{"formula": "bare NiAl(110)", "case": "ordered monolayer of the thiol C11H25NS (R-SH → RS* + ½ H2, R = 11-aminoundecyl), 4.33 molecules per nm², 1 per cell", "xc": "r2SCAN+rVV10 on rev-vdW-DF2 geometries", "remark": "this kind of calculation missed its lab check; such changes were mostly too negative", "work function difference (coated minus uncoated) [eV]": -2.63}
{"formula": "4H-silicon carbide", "case": "defect pair of As at the Si position and Be at the Si position, 4H polytype, charge 0, spin 1/2, on the hexagonal site of Si and the quasi-cubic site of Si, about C1 symmetry, nucleus: C with 3 Si at 1.86 Å, with the most spin", "xc": "r2SCAN on HSE06 geometries", "remark": "in a test radical the isotropic part was over 25% off the all-electron value", "isotropic ¹³C hyperfine coupling constant [MHz]": 106, "dipolar ¹³C hyperfine coupling constant T (A∥ = a_iso + 2T) [MHz]": 51.6}
{"formula": "Ga2O3 (amorphous)", "case": "O atom (bonded to 3 Ga at 1.82 to 1.93 Å) (the 3rd highest in coupling of 3 such), defect-free, melt-quenched sample 5", "xc": "LAK on r2SCAN geometries", "remark": "such values missed their lab check; a learned potential made the glass", "nuclear quadrupole coupling constant C_Q of ¹⁷O [MHz]": 4.23}
{"formula": "Ir-on-Ir(211) thermal ALD recipe (pulse 1: Ir(MeCp)(1,5-cyclooctadiene), pulse 2: O3, pulse 3: H2)", "case": "doses: 10 Pa for 2 s then 100 Pa for 10 s then 100 Pa for 10 s, with 5 s purges, cod: 1,5-cyclooctadiene", "xc": "a mean-field microkinetic model on rev-vdW-DF2 (worse than guessing on published processes)", "remark": "this model missed its lab check; every site acts as a step edge in the model; the precursor already loosens a ligand as it lands; the model has no sink for the precursor's carbon, so any that stays limits growth; rests on which adsorbates are assumed to crowd each other; the precursor may go on decomposing, so the real window may end far lower; the film may be impure", "minimum ALD-window substrate temperature (50–400 °C scanned) [°C]": 175}
{"formula": "migration of the complex of substitutional Nb and a vacancy on Al sites along the Σ3 (111) symmetric tilt grain boundary about [1-10] in CsCl-structured IrAl", "xc": "r²SCAN", "remark": "not checked against measurements", "segregation energy relative to the same defect in bulk IrAl (negative = favourable) [eV]": -0.58}
{"formula": "α-cristobalite SiO2(101) with 4.9 Q³ silanols/nm²", "case": "C atom (in C9H17N2O3Zr; bonded to H, O and 2 C; one of 2 alike) of the adsorbed product of the step O-Zr(C5H5)(NMe2)2* + O3 → O-Zr(NMe2)2(C5H5O3)* (earlier: ZrCp(NMe2)3 binds at O-H and loses NMe2 as HNMe2), adsorbed at an areal density of 0.61/nm²", "xc": "HSE06 ΔSCF on r2SCAN+rVV10 geometries", "remark": "not checked against measurements; the product may have lower forms", "core-level shift of C 1s relative to C bonded to H, 2 C and Zr in gaseous ZrCp(NMe2)3 [eV]": 2.65}
{"formula": "aqueous SiF3-OSiH3 + OH⁻ reaction (Si–O cleavage, SiO2 cluster model)", "case": "associative pathway, 2 additional explicit waters, etchant concentration 1 mol/L", "xc": "ωB97M-V/SMD//B3LYP-D4", "remark": "this method missed its lab check", "ΔE_elec of the reactant complex vs. separated reactants [kJ/mol]": -17.4, "electronic energy of INT1 (adduct) relative to the isolated reactants [kJ/mol]": -161.8, "electronic energy of TS2 (Si–O bond formation) relative to separated reactants [kJ/mol]": -133.5, "electronic energy of the adduct intermediate IM2 with respect to the separated reactants [kJ/mol]": -138.1, "apparent electronic barrier of the third transition state from the separated reactants, Si-O breaks and 2 H transfers [kJ/mol]": -87.8, "E_elec(PC) rel. to isolated reactants [kJ/mol]": -153.9}
{"formula": "rutile germania", "case": "interstitial Al, charge state +3", "xc": "GGA-PBEsol", "on-site force constant of Al along the softest direction [eV/Å²]": 10.6, "middle eigenvalue of the on-site force-constant matrix of Al [eV/Å²]": 20.4, "on-site force constant of Al along the stiffest direction [eV/Å²]": 44.7}